First-principles data

[PBE] Ba₂CaMoO₆ in I4/m: lowest optical phonon frequency at Γ (imaginary shown as negative) = 28.03 cm⁻¹, mean clamped-ion dielectric constant = 4.788, polarization-averaged long-wavelength refractive index = 2.188, linear birefringence (e-ray index minus o-ray index) = 0.014
[PBE] gray selenium: lowest optical phonon frequency at Γ (imaginary shown as negative) = 87.19 cm⁻¹